Computed values

LiAg3SeS in P-6m2; r2SCAN; ΔHf: -0.39 eV atom⁻¹